* Ag₂S₂SnTe in Cmc2₁, #36, negative charge carriers (e⁻): r2SCAN with spin–orbit coupling (remark: The undoped crystal's own electrons and holes change the coefficient by 10 μV/K or more up to 10¹⁸ per cm³ at 900 K, and the second set's often at heavier doping and lower temperature too. Those values hang on the gap, and on giving electrons and holes the same relaxation time. r2SCAN usually makes a gap too narrow. HSE06 gives these bands a gap of 1.06 eV) Seebeck coefficient at 300 K (doping 1e+18 per cm³) -215 μV/K, Seebeck coefficient at 300 K (doping 1e+19 per cm³) -76 μV/K, Seebeck coefficient at 300 K (doping 1e+20 per cm³) -25 μV/K
* TeO2 in Fdd2, holes: HSE06 with spin–orbit coupling Seebeck coefficient at 300 K (doping 1e+18 per cm³) 725 μV/K, Seebeck coefficient at 300 K (doping 1e+19 per cm³) 527 μV/K, Seebeck coefficient at 300 K (doping 1e+20 per cm³) 332 μV/K, Seebeck coefficient at 300 K (doping 1e+21 per cm³) 152 μV/K
* O₃Te in R3̄c, #167, positive charge carriers (holes): HSE06 with spin–orbit coupling Seebeck coefficient at 300 K (doping 1e+18 per cm³) 754 μV/K, Seebeck coefficient at 300 K (doping 1e+19 per cm³) 555 μV/K, Seebeck coefficient at 300 K (doping 1e+20 per cm³) 357 μV/K, Seebeck coefficient at 300 K (doping 1e+21 per cm³) 162 μV/K
* CsNdO2 in P63/mmc, electrons: HSE06 hybrid DFT Seebeck coefficient at 300 K (doping 1e+18 per cm³) -515 μV/K, Seebeck coefficient at 300 K (doping 1e+19 per cm³) -319 μV/K, Seebeck coefficient at 300 K (doping 1e+20 per cm³) -141 μV/K, Seebeck coefficient at 300 K (doping 1e+21 per cm³) -34 μV/K
* NASICON-type KO₁₂P₃Sn₂, negative charge carriers (e⁻): HSE06 with spin–orbit coupling Seebeck coefficient at 300 K (doping 1e+18 per cm³) -410 μV/K, Seebeck coefficient at 300 K (doping 1e+19 per cm³) -219 μV/K, Seebeck coefficient at 300 K (doping 1e+20 per cm³) -72 μV/K
* lead tin telluride PbSn₃Te₄ in Cmmm, #65, positive charge carriers (holes): HSE06 with spin–orbit coupling Seebeck coefficient at 300 K (doping 1e+18 per cm³) 97 μV/K, Seebeck coefficient at 300 K (doping 1e+19 per cm³) 84 μV/K, Seebeck coefficient at 300 K (doping 1e+20 per cm³) 81 μV/K, Seebeck coefficient at 300 K (doping 1e+21 per cm³) 36 μV/K
* O₃PbS in P2₁/m, #11, negative charge carriers (e⁻): r2SCAN with spin–orbit coupling Seebeck coefficient at 300 K (doping 1e+18 per cm³) -570 μV/K, Seebeck coefficient at 300 K (doping 1e+19 per cm³) -373 μV/K, Seebeck coefficient at 300 K (doping 1e+20 per cm³) -194 μV/K, Seebeck coefficient at 300 K (doping 1e+21 per cm³) -86 μV/K
* barium magnesium sulfide Ba₂MgS₃ in Pnma, #62, positive charge carriers (holes): r2SCAN with spin–orbit coupling Seebeck coefficient at 300 K (doping 1e+18 per cm³) 544 μV/K, Seebeck coefficient at 300 K (doping 1e+19 per cm³) 348 μV/K, Seebeck coefficient at 300 K (doping 1e+20 per cm³) 174 μV/K, Seebeck coefficient at 300 K (doping 1e+21 per cm³) 57 μV/K